* bare α-Al2O3(0001), ordered monolayer of the alcohol C8H18O (R-OH → RO* + H*, R = octyl, H* on a surface anion), 3.41 molecules per nm², 2 per cell: optB88-vdW on rev-vdW-DF2 geometries (remark: not checked against measurements; protons moved, so the layer isn't quite the equation's product; a surface atom has sunk, which raises the work function, and another form may be as low) reaction energy per molecule (from the uncoated surface and the gas, negative if favourable) -2.61 eV
* bare monoclinic WO3(001) substrate, ordered monolayer of the phosphonic acid C11H25O4P (R-PO(OH)2 → RPO3H* + H*, R = 11-hydroxyundecyl, H* on a surface anion), 3.69 molecules per square nanometre, with 2 in the computational cell: rev-vdW-DF2 (remark: not checked against measurements; protons moved, so the layer isn't quite the equation's product) reaction energy per molecule (from the uncoated surface and the gas, negative if favourable) -2.79 eV, reaction energy per area (from the uncoated surface and the gas, negative if favourable) -10.3 eV/nm²
* pristine Ag(111), ordered monolayer of the carboxylic acid C5H10O2 (R-COOH → RCOO* + ½ H2, R = butyl), 5.56 molecules per square nanometre, with 2 in the computational cell: rev-vdW-DF2 (remark: not checked against measurements) reaction energy per molecule (from the uncoated surface and the gas, negative if favourable) -0.54 eV, reaction energy per area (from the uncoated surface and the gas, negative if favourable) -3.0 eV/nm², work function of the uncoated surface 4.77 eV
* bare monoclinic HfO2(001) substrate, ordered monolayer of the alcohol C4H10O (R-OH → RO* + H*, R = butyl, H* on a surface anion), 3.79 molecules per square nanometre, with 1 in the computational cell: rev-vdW-DF2 (remark: not checked against measurements) reaction energy per molecule (from the uncoated surface and the gas, negative if favourable) -2.37 eV, reaction energy per area (from the uncoated surface and the gas, negative if favourable) -9.0 eV/nm²
* unfunctionalized TiN(100), ordered monolayer of the thiol C10H5F17S (R-SH → RS* + ½ H2, R = 1H,1H,2H,2H-perfluorodecyl), 2.8 molecules per square nanometre, with 1 in the computational cell: rev-vdW-DF2 (remark: not checked against measurements) reaction energy per molecule (from the uncoated surface and the gas, negative if favourable) -1.87 eV, reaction energy per area (from the uncoated surface and the gas, negative if favourable) -5.2 eV/nm², work function of the uncoated surface 3.20 eV
* α-cristobalite SiO2(101) (4.9 single silanols/nm²), ordered monolayer of the aminosilane C15H36N2Si (O-H* + R-SiMe2(NMe2) → O-SiMe2R* + HNMe2, R = 11-aminoundecyl), 2.45 molecules per square nanometre, with 2 in the computational cell: optB88-vdW on rev-vdW-DF2 geometries (remark: not checked against measurements) reaction energy per molecule (from the uncoated surface and the gas, negative if favourable) -2.11 eV
* pristine Mo(110), ordered monolayer of the sulfonic acid C8H18O3S (R-SO3H → RSO3* + ½ H2, R = octyl), 4.77 molecules per square nanometre, with 1 in the computational cell: rev-vdW-DF2 (remark: not checked against measurements) reaction energy per molecule (from the uncoated surface and the gas, negative if favourable) -3.12 eV, reaction energy per area (from the uncoated surface and the gas, negative if favourable) -14.9 eV/nm², work function of the uncoated surface 4.83 eV
* pristine W(110), ordered monolayer of the thiol C11H22S (R-SH → RS* + ½ H2, R = undec-10-enyl), 4.04 molecules per square nanometre, with 2 in the computational cell: r2SCAN+rVV10 on rev-vdW-DF2 geometries (remark: not checked against measurements) reaction energy per molecule (from the uncoated surface and the gas, negative if favourable) -3.39 eV, work function of the uncoated surface 5.02 eV